Simulation summary

[r2SCAN] Mn2Fe3Pt2Ni (Pmm2), at 3 GPa (remark: not the ground state): longest Fe bond length in the first coordination shell = 2.838 Å, relative change in volume ΔV/V0 = -1.772 %
[EAM (force field)] Fe5Pt4Ni4 (I4/m), at 2 GPa: V/N = 12 Å^3/atom
[MACE-MPA-0 (machine-learned potential)] Na₃S₄Ta (I4̄2m, tetragonal): V/N = 29 Å^3/atom
[HSE06] Mg₂PtSr (Cmcm, orthorhombic): density of electronic states g(E) within roughly 0.2 eV on either side of the Fermi level = 0.424 states/eV per atom
[MACE-MPA-0 (machine-learned potential)] TiGeSe4O12 (P-1): bulk modulus = 25 GPa
[MACE-MPA-0 (machine-learned potential)] NbSe₁₀Sn₂Zr₂ (P3m1, trigonal) (remark: doubtful: it includes the strain energy of another functional's geometry): formation enthalpy = -0.8 eV per atom
[r2SCAN] CoPd₂Pt₂ (I4/mmm, tetragonal), P = 15 GPa: density of electronic states g(E) within roughly 0.2 eV on either side of the Fermi level = 0.869 states/eV per atom, spin polarisation near the Fermi level = -53.27 %, largest local magnetic moment (spin contribution) = 2.228 Bohr magnetons
[r2SCAN] C₇Si₂Ti₂W₃ (R3m, rhombohedral), uniaxially strained by -2% along [0001]: average transverse strain = 0.684 %